Calculated properties

When the fourth transition state in the aqueous oxidation of the Ge-Ge bond of GeF3-GeH3 (a cluster model of germanium) by peracetic acid (3 further explicit waters, etchant at 1 mol/L, multistep oxidation; at this point: Ge-O forms, Ge-O breaks, O-O breaks and H transfer) is calculated with ωB97M-V/SMD//B3LYP-D4, the intrinsic atomic orbital charge on the central Ge is 1.10 e, the intrinsic atomic orbital charge on the leaving Ge is 0.79 e and the Ge-O Wiberg bond order (forming bond) is 0.34.